Simulation summary

SiH3I on the Co/Si-terminated (100) surface of CoSi was studied in rev-vdW-DF2 (remark: some starts fell apart, so it may be short-lived), where its shortest Si–Co bond length between adsorbate and surface equals 2.23 angstrom, its shortest H–Co bond length between adsorbate and surface equals 1.54 angstrom, its shortest I–Co bond length between adsorbate and surface equals 2.59 angstrom, its d_max(Si-H) within the adsorbate equals 1.81 angstrom and its d_Si–I of the adsorbed species equals 2.71 angstrom.